First-principles data

| Compound | System | Functional | Remark | Result | experiment |
|---|---|---|---|---|---|
| Ba-doped SrTiO3 perovskite (1 Ba replacing Sr per 4 f.u.) | (001) film at +1% biaxial strain, space group Pmm2, pseudocubic axes a ≤ b | GGA-PBEsol | not checked against measurements; for one orientation of the dopants; its symmetry isn't settled | lattice constant a 3.957 Å; lattice constant b 3.957 Å; lattice constant c 3.884 Å; volume per formula unit 60.81 Å³; mean bond angle at the anions that join octahedra 173.3 degrees | - |
| Al0.75Sc0.25N (wurtzite), Lu content 12.5% of cation sites | stress-free, one quasi-random Al30Sc12Lu6N48 cell | r2SCAN meta-GGA | not checked against measurements | lattice constant a 3.310 Å; lattice constant c 5.027 Å | - |
| Ca3Ti2O7 in the Ruddlesden-Popper structure | stress-free, space group Cmc21, the ideal Ruddlesden-Popper cell's axes a ≤ b | r2SCAN+rVV10 | - | lattice constant a 3.824 Å; lattice constant b 3.824 Å; lattice constant c 19.354 Å; volume per formula unit 141.48 Å³ | - |
| delta-tantalum(III) nitride | - | r2SCAN meta-GGA | the lattice has imaginary phonons at 295 K in one or more functionals | lattice constant a 4.3966 Å | a = 4.344 Å (NaCl type) |